DFT results

formula	space group	theory	result
VY2AsO8	I-4m2	LDA	polycrystalline shear modulus in the Voigt-Reuss-Hill approximation 56.17 GPa; E_VRH 149.9 GPa; frequency of the highest optical mode at Γ in the computed cell 917.4 cm-1; excess enthalpy over a mechanical mixture of I41/amd YVO4 and I41/amd YAsO4 -0.257 meV per atom; Poisson's ratio (Voigt–Reuss–Hill average) 0.334; v_L (polycrystal) 6.951 km s⁻¹
ZrSi2O6	P-31m	rigid-ion Morse (force field)	atomic volume 9.7 Å³ per atom